{"formula": "Na2MgGaF7", "sg": "Imma", "xc": "r2SCAN", "magnetic moment [μB per atom]": 0.00}
{"formula": "CaCrO₃", "sg": "Pnma, no. 62", "xc": "r²SCAN+U", "density [g/cm³]": 4.44}